Computed values

Calculations on Hf3ZrO (space group Cm) with r2SCAN yield a mean atoms-in-molecules (AIM) charge on Hf of 0.30 e, a mean atoms-in-molecules (AIM) charge on Zr of 0.59 e and a mean atoms-in-molecules (AIM) charge on O of -1.50 e.
With r2SCAN, we obtain for Pu2C2Br (space group #15) a mean atoms-in-molecules (AIM) charge on Pu of 1.54 e, a mean atoms-in-molecules (AIM) charge on C of -1.15 e and a mean atoms-in-molecules (AIM) charge on Br of -0.78 e.
Calculations on La2RhIrGe4 (space group #38) with r2SCAN yield a mean atoms-in-molecules (AIM) charge on La of 1.58 e, a mean atoms-in-molecules (AIM) charge on Rh of -0.93 e, a mean atoms-in-molecules (AIM) charge on Ir of -1.26 e and a mean atoms-in-molecules (AIM) charge on Ge of -0.24 e.
With r2SCAN, we obtain for AlRu2O6 (space group #150) a mean atoms-in-molecules (AIM) charge on Al of 2.59 e, a mean atoms-in-molecules (AIM) charge on Ru of 2.03 e and a mean atoms-in-molecules (AIM) charge on O of -1.11 e.
Calculations on Cs3TaCl7 (space group P4/mbm) with r²SCAN+rVV10 yield a mean atoms-in-molecules (AIM) charge on Cs of 0.88 e, a mean atoms-in-molecules (AIM) charge on Ta of 2.30 e and a mean atoms-in-molecules (AIM) charge on Cl of -0.71 e.
With r2SCAN, we obtain for Sc5Cu4Ag (space group #123) a mean atoms-in-molecules (AIM) charge on Sc of 1.50 e, a mean atoms-in-molecules (AIM) charge on Cu of -1.52 e and a mean atoms-in-molecules (AIM) charge on Ag of -1.42 e.
Calculations on Ba8Rh3Ag (space group #166) with r²SCAN+rVV10 yield a mean atoms-in-molecules (AIM) charge on Ba of 0.84 e, a mean atoms-in-molecules (AIM) charge on Rh of -1.76 e and a mean atoms-in-molecules (AIM) charge on Ag of -1.27 e.
With r2SCAN, we obtain for sodium tetrafluoroaluminate (space group #63) a mean atoms-in-molecules (AIM) charge on Na of 0.91 e, a mean atoms-in-molecules (AIM) charge on Al of 2.65 e and a mean atoms-in-molecules (AIM) charge on F of -0.89 e.